Calculated properties

| Compound | Case | Method | Remark | Result |
|---|---|---|---|---|
| amorphous phase of In-Ga-Zn-O with 1:1:2 cation stoichiometry | O atom (bonded to 1 In, 1 Ga and 2 Zn; 3.96 Å from the defect) at interstitial H (charge -1; as H on metal; nearest metals Ga at 1.7 Å, In at 1.9 Å, Zn at 2.7 Å, In at 3.1 Å and Zn at 3.2 Å) | HSE06 on r2SCAN geometries | such values missed their lab check; a learned potential made the glass; usually not the lowest form at this charge | ¹⁷O quadrupolar coupling constant C_Q -2.72 MHz |
| a-In-Ga-O (cation ratio In:Ga = 3:1) | O atom (bonded to 3 In and 1 Ga; 3.81 Å from the defect) at an O vacancy (charge +2; the missing O was bonded to 4 In; nearest metals In at 2.0 Å, In at 2.2 Å, In at 2.3 Å, In at 3.0 Å and Ga at 3.2 Å) | LAK on r2SCAN geometries | such values missed their lab check; a learned potential made the glass | ¹⁷O quadrupolar coupling constant C_Q 1.41 MHz |
| amorphous phase of In-Ga-Zn-O with 1:3:6 cation stoichiometry | O atom (bonded to 1 Ga and 3 Zn; 3.31 Å from the defect) at interstitial H (charge +1; as a hydroxyl; nearest metals Zn at 2.5 Å, Zn at 2.5 Å, Zn at 2.5 Å, In at 2.6 Å and Zn at 3.1 Å) | LAK on r2SCAN geometries | such values missed their lab check; a learned potential made the glass | ¹⁷O quadrupolar coupling constant C_Q 3.18 MHz |
| amorphous In-Ga-Zn oxide (In:Ga:Zn = 1:4:1) | O atom (bonded to 3 Ga and 1 Zn at 1.88 to 2.11 Å), defect-free, quenched sample 1 | r2SCAN | such values missed their lab check; a learned potential made the glass | ¹⁷O quadrupolar coupling constant C_Q -1.92 MHz; η (EFG) 0.83 |
| amorphous phase of In-Ga-Zn-O with 5:1:3 cation stoichiometry | O atom (bonded to 3 In and 1 Zn; 3.41 Å from the defect) at an O vacancy (charge 0; the missing O was bonded to 4 In; nearest metals In at 1.7 Å, In at 1.9 Å, In at 2.1 Å, In at 2.6 Å and Zn at 3.2 Å) | LAK on r2SCAN geometries | such values missed their lab check; a learned potential made the glass; it may ionize in a larger cell | ¹⁷O quadrupolar coupling constant C_Q -1.94 MHz |
| amorphous In-Ga-Zn oxide (In:Ga:Zn = 4:1:1) | O atom (bonded to 3 In and 1 Ga; 3.04 Å from the defect) at interstitial H (charge -1; as a hydroxyl; nearest metals Zn at 2.5 Å, In at 2.8 Å, In at 2.8 Å, Ga at 3.0 Å and Ga at 3.1 Å) | HSE06 on r2SCAN geometries | such values missed their lab check; a learned potential made the glass; it may ionize in a larger cell; metals trap two of the electrons, and in HSE06 such forms are almost never as stable as charge +1 | ¹⁷O quadrupolar coupling constant C_Q -2.07 MHz |
| a-In-Zn-O (cation ratio In:Zn = 1:3) | O atom (bonded to 2 In and 2 Zn; 2.43 Å from the defect) at interstitial H (charge -1; as a hydroxyl; nearest metals Zn at 2.2 Å, Zn at 2.3 Å, In at 2.5 Å, In at 2.6 Å and In at 2.6 Å) | HSE06 on r2SCAN geometries | such values missed their lab check; a learned potential made the glass; it may ionize in a larger cell; metals trap two of the electrons, and in HSE06 such forms are almost never as stable as charge +1; includes a lasting rearrangement of the glass | ¹⁷O quadrupolar coupling constant C_Q 1.97 MHz |
| a-Ga-Zn-O (cation ratio Ga:Zn = 5:1) | O atom (bonded to 4 Ga at 1.91 to 2.16 Å), defect-free, quenched sample 1 | HSE06 on r2SCAN geometries | such values missed their lab check; a learned potential made the glass | ¹⁷O quadrupolar coupling constant C_Q -2.73 MHz |